DFT results

Task: estimate the the study of adsorption in HSE06+D4 (starting from r²SCAN+rVV10's structures) result for the (001) surface plane of monoclinic ZrSe$_{2}$S in P2$_{1}$/m, no. 11.
Answer: E$_{ads}$ of CO (HSE06+D4) -0.13 eV